First-principles data

Calculations on the (110) surface of tetragonal AgCu9 (P4/mmm) (3.7 Å slab) with DFT-LDA yield a work function of 4.85 eV.
With HSE06 hybrid DFT, we obtain for the (010) surface of orthorhombic copper germanium telluride (Cu2GeTe3) (Imm2) (18.8 Å slab) a computed band gap of 0.00 eV.
With r2SCAN+D3(BJ)-ATM, we obtain for the (010) surface of monoclinic In2Ga3P2Sb3 (Cm) (8.5 Å slab) an ionization potential of 5.06 eV.
Calculations on Ti substituting for Pt in 1T-PtS2 (P-3m1) (1 in 9) with r2SCAN+D3(BJ) yield a lattice constant a of 3.515 Å, a lattice constant c of 5.377 Å, a mean distance from the doped site to its 6 nearest neighbours of 2.443 Å and a change in volume per atom of 2.187 %.
Calculations on a two-dimensional structure of tetragonal TlCuSe (P4/nmm) (thickness of 2 layers) with r2SCAN+rVV10 yield an ionization potential of 3.16 eV.
With HSE06 hybrid DFT, we obtain for tetragonal HfV2Ga4 (I4/mmm) a density of states within about 0.4 eV of the Fermi level of 0.307 states/eV per atom.
With r2SCAN meta-GGA, we obtain for an Al dopant on a Co site in cubic VCo2Ga (Fm-3m) (substitution level 1/16) a density of states within about 0.4 eV of the Fermi level of 0.352 states/eV per atom, a spin polarisation near the Fermi level of 70.22 %, a net spin moment of the cell of 16 μB and a largest spin moment on one atom of 1.216 μB.
Calculations on orthorhombic Mn2Pt6Ni (Fmmm) with MACE-MPA-0 (machine-learned potential) (remark: not the ground state) yield a volume of 14.8 Å³ per atom.
With GGA-PBEsol, we obtain for the (11-20) surface of hexagonal TbCuGe (P63mc) (4.2 Å slab) a surface energy of 1.55 J/m².
With PBEsol+D3(BJ), we obtain for a S dopant on a Se site (site 2 of 4) in rhombohedral PbCd5Se6 (R3) (substitution level 1/24) (remark: doubtful: it includes the strain energy of another functional's geometry) a substitution energy of -0.21 eV.
Calculations on Te substituting for Se in Ga2SSe2 (Imm2) (1 in 18) with MACE-MPA-0 (machine-learned potential) yield a substitution energy of 0.60 eV.
With HISS, we obtain for the (101) surface of tetragonal Hf5Fe4Cu (P4/mmm) (9.1 Å slab) a work function of 3.90 eV.
With r2SCAN meta-GGA, we obtain for orthorhombic BaCuGa2 (Cmcm) a bulk modulus of 52 GPa.
With GGA-PBEsol, we obtain for the (110) surface of cubic MnFe2Ge (Fm-3m) (4.0 Å slab) a surface energy of 2.31 J/m².
Calculations on orthorhombic Cd4ZnS4Te (Imm2) with PET-OMat-S (machine-learned potential) yield a lowest optical phonon at the zone centre (negative if imaginary) of 26.40 cm⁻¹.
Calculations on the (100) surface of orthorhombic Ba5RhAu2 (Pbam) (9.0 Å slab) with r2SCAN meta-GGA yield a surface energy of 0.28 J/m².